First-principles data

unsupported (011) nanosheet comprising 8 cationic layers of orthorhombic Pca21-ZrO2, polar axis along c, each face with 3 extra O in peroxide form per 38 Å² surface cell; r2SCAN+rVV10 (remark: not checked against measurements); ⟨M–O⟩ bond length of 3-coordinated O at the negative polar (P⁻) termination: 2.09 Å; Bader charge averaged over O atoms bound to 3 cations on the face with negative polarization charge: -1.28 e; mean bond length of peroxide O bound to 1 cation (at the polarization's negative face): 2.02 Å; mean Bader charge of peroxide O bound to 1 cation (at the polarization's negative face): -0.54 e; mean bond length of peroxide O bound to 2 cations (at the polarization's negative face): 2.29 Å; mean Bader charge of peroxide O bound to 2 cations (at the polarization's negative face): -0.57 e
free-standing HfO2 slab (parent phase: monoclinic P21/c, orientation: (-111), cation layers: 5), H2O coverage of 1 per 44 Å² on each side; r2SCAN+rVV10 (remark: not checked against measurements); average bond length of 3-fold coordinated surface O: 2.12 Å; average Bader charge of surface O_3c: -1.31 e; average bond length of 4-fold coordinated surface O: 2.18 Å; average Bader charge of surface O_4c: -1.34 e; average bond length of surface OH bridging 2 metal atoms: 2.22 Å; ⟨q_Bader⟩ of μ_2-OH at the surface: -0.69 e
free-standing Hf0.5Zr0.5O2 slab (parent phase: monoclinic P21/c, orientation: (-101), cation layers: 8), ordered in alternate Hf and Zr planes, surface peroxide formed by adding 1 O per face to a 35 Å² cell; r2SCAN+rVV10 (remark: not checked against measurements); average M–O_3c bond length at the higher-vacuum-level surface: 2.10 Å; ⟨q_Bader⟩ of O bound to 3 cations at the higher-E_vac surface: -1.31 e; mean bond length of peroxide O bound to 1 cation (at the face with the higher vacuum level): 1.99 Å; mean Bader charge of peroxide O bound to 1 cation (at the face with the higher vacuum level): -0.55 e; mean bond length of peroxide O bound to 2 cations (at the face with the higher vacuum level): 2.23 Å; mean Bader charge of peroxide O bound to 2 cations (at the face with the higher vacuum level): -0.70 e